Computed values

## orthorhombic WTa$_{3}$C$_{4}$ (Amm2)
PBEsol results
bulk modulus B$_{0}$: 247 GPa

## rhombohedral Zn$_{2}$HfSnO$_{6}$ (R3)
MACE-MPA-0 (machine-learned potential) results
bulk modulus B$_{0}$: 152 GPa